## KLaTi2O6 (space group P4/mmm, No. 123), antimony replacing titanium (SbTi), doped with 12.5% antimony
DFT-PBEsol results
remark: doubtful
total magnetization of the cell: 0.450 μ_B
highest spin moment of any atom: 0.091 μ_B

## 4H-GaSe, sheet, N = 3 layers
PBE+D4 results
ionization potential: 5.28 eV
experiment: GaSe (phase not stated): ionisation energy = 5.4 eV

## CsKMg2F6 (space group Fm-3m, No. 225)
PBE+D3 results
mean atomic volume: 14.3 Å^3/atom

## NaLi2TlTe3 (space group P4/mmm, No. 123)
MACE-MPA-0 (machine-learned potential) results
B0: 25 GPa

## VMoN2 (space group P-3m1, No. 164), (10-10) surface, 9.6 Å thick layer
r2SCAN+rVV10 results
DOS within ~0.2 eV of EF: 0.480 states/eV per atom

## Si6SnC5 (space group P31m, No. 157)
DFT-PBEsol results
heat of formation: 0.28 eV atom⁻¹

## WTiO4 (space group I-4m2), (100) surface, 7.9 Å film
CHGNet 0.3.0 (machine-learned potential) results
surface energy: 0.48 J m-2

## NiSnAs2 (space group R3m, No. 160)
DFT-PBE results
cell length a: 3.984 Å
lattice parameter c: 20.47 Å
theoretical density: 5.793 g cm⁻³
average nearest-neighbor distance: 2.411 Å
shortest interatomic distance: 2.317 Å